{"formula": "Sc4PtIn3", "sg": "P4/mmm", "case": "(110) surface, 11.4 Å film", "xc": "DFT-r2SCAN", "mean nearest-neighbour distance [angstrom]": 2.965, "distance between the top and bottom atomic planes of the slab [angstrom]": 9.327, "smallest interatomic separation [angstrom]": 2.623}
{"formula": "Ca1 Mg1 Se4 Zn2", "sg": "Amm2", "xc": "DFT-HSE06", "calculated energy gap [eV]": 2.7}
{"formula": "In4GaAsSb4", "sg": "Imm2", "case": "(100) surface, 9.0 Å film", "xc": "BEEF-vdW", "IP [eV]": 4.8}
{"formula": "YZr3Al8", "sg": "P3m1", "case": "Ti substituting for Zr (next to 12 Al, 3 Y and 1 Zr), 16.7% Ti", "xc": "rev-vdW-DF2", "DOS within ~0.4 eV of E_F [states/eV per atom]": 0.442}